Simulation summary

Within r2SCAN+rVV10, Mg2Ga2WO4(OH)2Se2 (space group P3m1) is found to have an atomic volume of 12.1 Å^3/atom. a SiPF7(110) slab (space group Pmn21, No. 31) was studied in r2SCAN+rVV10, where its E_surf equals 0.11 J/m². Within r2SCAN+rVV10, Li2IrSb (space group F-43m, No. 216) is found to have a reflectance contrast between polarisations at 633 nm of 0 points and a red-green coordinate a* minus yellow-blue coordinate b* of 13. Within r2SCAN+rVV10, from the optical spectrum, Mg5InAs (space group P4/mmm, No. 123) is found to have a plasma frequency of the Drude term of 5.44 eV. K2Cd3Te4 (space group Pnma, No. 62) (temperature: 300, mass of: K, mass: 204.4) was studied in Boltzmann equation in r2SCAN+rVV10, with K's mass set to 204.4, where its coherence fraction κC/(κP + κC) at 300 K from r2SCAN BTE calculations with one element's mass modified equals 34.32 %, its Γ_4ph/Γ_total of heat-carrying phonons at 300 K (r2SCAN, BTE, mass of one element changed) equals 13.3 %, its κ-weighted median phonon MFP at 300 K with mass substitution on one element (Boltzmann transport, r2SCAN meta-GGA) equals 14.9 nm, its a-axis lattice thermal conductivity κ_lat at 300 K with mass substitution on one element (r2SCAN, phonon BTE) equals 0.31 W m-1 K-1, its r2SCAN lattice thermal conductivity κ_lat in the b direction at 300 K from the Boltzmann transport equation with one element's mass altered equals 0.37 W m-1 K-1 and its r²SCAN Boltzmann transport lattice thermal conductivity κ_lat along c at 300 K with an artificial mass for one element equals 0.41 W m-1 K-1. The (110) surface of FeSi2 (space group Cmce) (no spin) was studied in DFT (r2SCAN), where its E_surf equals 1.91 J/m². KBa2Sb2O7 (space group I4/mmm) was studied in DFT (r2SCAN), where its modulus of elasticity in shear equals 63 GPa and its Young's modulus of elasticity equals 159 GPa. Within r2SCAN0, Rb2Si4O9 (space group P-1, No. 2) is found to have an atomic volume of 17.1 Å^3/atom. Within r2SCAN+rVV10, CH2O2F2·HF (space group P-1, No. 2) is found to have a density ρ of 2.16 g/cm^3 and an atomisation energy per atom of 4.06 eV atom⁻¹. Within DFT (r2SCAN), ZrO2-type SnO2 is found to have a modulus of elasticity in shear of 102 GPa and a Young's modulus of elasticity of 262 GPa. In experiments on SnO2 (P42/mnm), the Young's modulus is 263 GPa (298 K). In experiments on SnO2 (cassiterite (rutile structure), P42/mnm), the shear modulus is 101.8 GPa (298 K, isotropic average). Within r2SCAN+rVV10, CsScP2S6 (space group P312, No. 149) is found to have an atomic volume of 28.9 Å^3/atom. YBi2Se4 (space group R-3m, No. 166) was studied in r2SCAN+D4, where its atomic volume equals 29.4 Å^3/atom. Ge4Re3Te3 (space group Im-3m, No. 229) was studied in r2SCAN+rVV10, where its formation energy per atom equals 0.10 eV atom⁻¹. Ru2Rh2BeSi2 (space group Pnma, No. 62) was studied in DFT (r2SCAN), where its incompressibility equals 248 GPa. Within DFT (r2SCAN), CoBO3 (space group P6322, No. 182) is found to have an incompressibility of 232 GPa. Within r2SCAN+U, Cu3HfTa3O11 (space group C2/c, No. 15) is found to have an atomic volume of 11.9 Å^3/atom. InV3O9 (space group C2/m, No. 12) was studied in r2SCAN+rVV10, where its atomic volume equals 11.7 Å^3/atom. Within r2SCAN+DMFT at 600 K with no U on the anions, Mg3VO4 (space group P2/c, No. 13) is found to have a threshold energy hν for an absorption coefficient of 5 per μm (insulator, DMFT) of 4.4 eV, a DMFT-calculated solar absorptivity at a film thickness of 200 nm of 2 %, a DMFT absorption coefficient at 633 nm of 0.0 per μm, a R(633 nm) from DMFT of 9 % and a paramagnetic-phase gap from DMFT optics of 2.5 eV. chalcopyrite AgInTe2 was studied in DFT (r2SCAN), where its modulus of elasticity in shear equals 14 GPa and its Young's modulus of elasticity equals 38 GPa. Tm3S2 (space group P-3m1) was studied in DFT (r2SCAN) (remark: 4f levels left out), where its calculated VBM–CBM gap equals 0.00 eV. Within DFT (r2SCAN), SrZnOS (space group P63mc, No. 186) is found to have a modulus of elasticity in shear of 34 GPa and a Young's modulus of elasticity of 87 GPa. Within DFT (r2SCAN), BaMo3N6 (space group P-62m, No. 189) (remark: the magnetic order is undecided) is found to have a largest site-resolved magnetic moment of 0.18 Bohr magnetons, a μ0M of 0.00 T, an unsigned degree of spin polarisation at EF of 0.00 % and an energy of the lowest non-ferromagnetic order relative to the ferromagnetic state of -4 meV per magnetic atom. Within DFT (r2SCAN), a Mo3B2(110) slab (space group P4/mbm, No. 127) is found to have an E_surf of 3.20 J/m². Within the bands' velocities (r2SCAN, with PBEsol's spin-orbit correction), La2ZnSb4 (space group P-4m2) (spin-orbit: if heavy) is found to have a r²SCAN intraband plasma frequency with spin-orbit coupling correction, if any of 4.26 eV. SrSi(BO3)2 (space group R-3) was studied in G0W0@r2SCAN (with r2SCAN's spin-orbit coupling added), where its calculated direct QP gap (G₀W₀+SOC) equals 9.26 eV and its calculated offset of the smallest direct gap above the band gap in G0W0 with SOC equals 0.24 eV. Within r2SCAN+rVV10, Y2S3 (space group Pbcn, No. 60) is found to have a formation energy per atom of -2.38 eV atom⁻¹. Measurements on Y2S3 (P21/m) find a formation enthalpy of -1180 kJ/mol (298 K). Within HSE06 with spin-orbit coupling where it matters, LiBeSb (space group P63mc, No. 186) is found to have an electron effective mass m* of 0.35 m₀. Within DFT (r2SCAN), MgTa2O4 (space group Pnnm, No. 58) is found to have an atomic volume of 11.1 Å^3/atom. SrMg2(PO4)2 (space group P-3, No. 147) was studied in DFT (r2SCAN), where its κL along a at 300 K (BTE, r2SCAN) equals 1.95 W m-1 K-1, its κ_lat,b (300 K, BTE, r2SCAN) equals 1.95 W m-1 K-1, its lattice contribution to the c-axis thermal conductivity at 300 K from Boltzmann transport theory at the r2SCAN level equals 1.74 W m-1 K-1, its phonon mean free path at 50% cumulative lattice thermal conductivity at 300 K (BTE, r2SCAN) equals 4.4 nm, its isotropic average of the lattice thermal conductivity tensor at 300 K without isotopic disorder (phonon Boltzmann equation, r2SCAN meta-GGA) equals 1.89 W m-1 K-1 and its proportion of heat-carrying phonon scattering due to four-phonon interactions in an r2SCAN BTE calculation at 300 K equals 28.4 %. Within DFT (r2SCAN), a TiRhPt6BeSi(114) slab (space group I4mm, No. 107) is found to have an E_surf of 2.07 J/m². TiV4WSi2 (space group Pm, No. 6) was studied in DFT (r2SCAN), where its formation energy per atom equals -0.44 eV atom⁻¹. Within DFT (r2SCAN), a Rb6BaBi7O21(10-11) slab (space group R-3, No. 148) is found to have an E_surf of 0.70 J/m².